Calculated properties

At the DFT (r2SCAN) level, AgNiTe (space group P4/nmm, tetragonal) shows a theoretical band gap of 0.00 eV.